First-principles data

We ran r2SCAN on monoclinic ordered Mg0.5Zn0.5Pd2 (No. 12) and found that its interband ε2 (3 eV) is 9.1 and its interband ε2 (5 eV) is 5.5.